Calculated properties

SrPd5 (P6/mmm)
functional: r2SCAN+rVV10
total magnetic moment per atom: 0.00 μB per atom

Ho3AlC3 (Pnma)
functional: r2SCAN meta-GGA
remark: 4f moments left out
total magnetic moment per atom: 0.00 μB per atom

Mn3Ga4 (C2/m), (11-3) surface
functional: r2SCAN meta-GGA
surface energy γ: 1.11 J m-2

CuPt-ordered Ga0.5Al0.5As, (10-11) slab
functional: r2SCAN meta-GGA
remark: may be polar
surface energy γ: 1.00 J m-2

S2Br2 (Aea2)
functional: r2SCAN+D4
computed VBM–CBM gap: 2.18 eV

RbBS2 (R-3c)
functional: HSE06 hybrid DFT
computed direct gap Eg^dir: 3.83 eV
computed E_gap with SO coupling: 3.83 eV

La12Co6Cu (Im-3)
functional: PBEsol+DMFT at 600 K with a fixed double counting, paramagnetic
gap in the paramagnetic DMFT spectral function: 0.0 eV
mass enhancement m*/m from DFT+DMFT: 1.14
Sommerfeld constant per formula unit calculated within DMFT: 64.3 mJ/(mol K²)
maximum DMFT instantaneous local moment √⟨m_z²⟩: 1.45 μB
largest long-lived local moment of the paramagnet along a single axis from dynamical mean-field theory: 0.17 μB

Ba5Bi3O (I4/mcm)
functional: r2SCAN+rVV10
max. atomic moment: 0.22 μB
μ_0M_s: 0.00 T
magnetic energy difference ΔE = E_other − EFM (lowest-energy other order): -7 meV per magnetic atom